PET-OMat-S (machine-learned potential) predicts that Be$_{2}$GeSiAs$_{4}$ (I$\bar{4}$, No. 82) has a V/N of 19.8 Å³ per atom.